Calculated properties

crystal & space group & system & method & remark & formation energy E$_{f}$ [eV] \\
\hline
AlGaO$_{3}$ & #148 & point defect Al$_{Ga}^{0}$, relative to the pure elements, supercell of 40 atoms & MACE-MPA-0 (machine-learned potential) & - & -2.83 \\
KZnLaH6 & P3m1 & neutral K vacancy, 54-atom cell, from the pure elements & RPBE & doubtful: it includes the strain energy of another functional's geometry & 1.32 \\
Au$_{2}$SrO$_{4}$ & #88 & point defect Vac$_{Au}^{0}$, relative to the pure elements, supercell of 28 atoms & optB88-vdW & doubtful: it includes the strain energy of another functional's geometry & 4.34 \\
PbSiC$_{2}$ & #115 & point defect Pb$_{Si}^{0}$, relative to the pure elements, supercell of 32 atoms & GGA-PBE & - & 3.04 \\
ordered Zr$_{0.25}$Ti$_{0.75}$Si$_{2}$ & #8 & point defect Vac$_{Ti}^{0}$ (site 1 of 2), relative to the pure elements, supercell of 24 atoms & GGA-PBE & doubtful: it includes the strain energy of another functional's geometry & 3.30 \\
MoTaN$_{2}$ & #194 & point defect Ta$_{Mo}^{0}$, relative to the pure elements, supercell of 32 atoms & r²SCAN & - & -1.32 \\
In$_{2}$Ca$_{4}$N & #141 & point defect Vac$_{In}^{0}$, relative to the pure elements, supercell of 28 atoms & PET-OMat-S (machine-learned potential) & - & 1.73 \\
ordered Si$_{0.5}$Ge$_{2.5}$N$_{4}$ & #6 & point defect Ge$_{i}^{0}$, relative to the pure elements, supercell of 28 atoms & LDA & doubtful: it includes the strain energy of another functional's geometry & 4.22 \\
Al$_{9}$Fe$_{2}$Ba & #191 & point defect O$_{i}^{0}$, relative to the pure elements, supercell of 24 atoms & LDA & doubtful: it includes the strain energy of another functional's geometry & -1.96 \\
α-MoB$_{2}$ & #191 & point defect Vac$_{B}^{0}$, supercell of 24 atoms, under boron-rich conditions & r²SCAN+rVV10 & doubtful: it includes the strain energy of another functional's geometry & -0.36 \\
Ti$_{2}$HfN$_{3}$ & #164 & point defect Ti$_{Hf}^{0}$, relative to the pure elements, supercell of 24 atoms & PET-OMat-S (machine-learned potential) & - & 0.03 \\
ordered WSe$_{1.25}$Te$_{0.75}$ & #156 & point defect Se$_{W}^{0}$ (site 2 of 4), relative to the pure elements, supercell of 36 atoms & PET-OMAD-S+D3(BJ) (machine-learned potential) & - & 3.20 \\
TiBe$_{3}$ & #12 & point defect Vac$_{Be}^{0}$ (site 2 of 3), supercell of 36 atoms, under beryllium-rich conditions & GGA-PBEsol & - & 1.51 \\
ordered W$_{0.5}$Mo$_{0.5}$S$_{1.5}$Se$_{0.5}$ & #156 & point defect Mo$_{W}^{0}$, relative to the pure elements, supercell of 24 atoms & GGA-PBE & doubtful: it includes the strain energy of another functional's geometry & -0.16 \\
rock-salt CdO & - & point defect Vac$_{O}^{0}$, supercell of 32 atoms, under cadmium-rich conditions & LDA & doubtful & 0.68 \\
gray As & R-3m & neutral As vacancy, 32-atom cell, from the pure elements & PET-OMat-S (machine-learned potential) & - & 1.33 \\